Computed values

compound	space group	system	theory	electrons' deformation potential [eV]
BiBaK	#62	temperature: 600, bands: hse06, carriers: electrons, doping: 19	strained cells' levels (r²SCAN, without spin-orbit coupling)	1.3
BiInNi2Th2	#122	temperature: 900, bands: hse06, carriers: electrons, doping: 19	strained cells' levels (r²SCAN, without spin-orbit coupling)	0.9
ordered Mg0.125Cd0.875Te2	#2	temperature: 900, bands: hse06, carriers: electrons, doping: 19	strained cells' levels (r²SCAN, without spin-orbit coupling)	1.9
ZrBr2	#194	temperature: 600, bands: hse06, carriers: electrons, doping: 19	strained cells' levels (r²SCAN, without spin-orbit coupling)	2.4
AgTe	#61	temperature: 600, bands: hse06, carriers: electrons, doping: 19	strained cells' levels (r²SCAN, without spin-orbit coupling)	2.4
In2Se3	P21	temperature: 600, bands: hse06, carriers: electrons, doping: 19	strained cells' levels (r²SCAN, without spin-orbit coupling)	2.9
Ag3Ge5P6	#217	temperature: 900, bands: hse06, carriers: electrons, doping: 19	strained cells' levels (r²SCAN, without spin-orbit coupling)	1.8
BiGa2NaKSb7	#31	temperature: 600, bands: hse06, carriers: electrons, doping: 19	strained cells' levels (r²SCAN, without spin-orbit coupling)	3.6
ordered SnTe0.5Se0.5	#26	temperature: 900, bands: hse06, carriers: electrons, doping: 19	strained cells' levels (r²SCAN, without spin-orbit coupling)	4.2
Sr2BiI	R-3m	temperature: 900, bands: hse06, carriers: electrons, doping: 19	strained cells' levels (r²SCAN, without spin-orbit coupling)	3.1
Be2SnGeP4	I-4	-	strained cells' levels (r²SCAN, without spin-orbit coupling)	1.6
ZrI2	#194	temperature: 600, bands: hse06, carriers: electrons, doping: 19	strained cells' levels (r²SCAN, without spin-orbit coupling)	1.8
Be2Sn2As3P	C2	-	strained cells' levels (r²SCAN, without spin-orbit coupling)	1.3
GeSbS	#52	temperature: 600, bands: hse06, carriers: electrons, doping: 19	strained cells' levels (r²SCAN, without spin-orbit coupling)	2.9
SnGa2MgAs4	#121	-	strained cells' levels (r²SCAN, without spin-orbit coupling)	6.0
GaAsO4	#109	temperature: 300, bands: hse06, carriers: electrons, doping: 19	strained cells' levels (r²SCAN, without spin-orbit coupling)	8.5